Computed values

clean Ru(0001) surface, reaction [C2H5O]* + MoCl5 → Cl* + [C2H5O]MoCl4 at a full inhibitor layer of ethanol (bound by EtOH → C2H5O* + ½ H2; 5.7 per nm²), 1.57 nm² surface unit cell, gas-phase pressure of 10 Pa by transition-state theory on optB88-vdW//r2SCAN+rVV10 (remark: not checked against measurements; a lower path may exist; from a constrained structure, not a true saddle; the adsorbed precursor is ionized, so this holds only at about one per cell; the products lie above the transition state; the top may be a constrained point on the way into the layer; with estimated vibrations) -> Arrhenius activation energy of the reaction from the adsorbed state at 400 °C 0.98 eV, log10 k_fwd (k_fwd in s⁻¹, adsorbed reactant) at 400 °C 4.9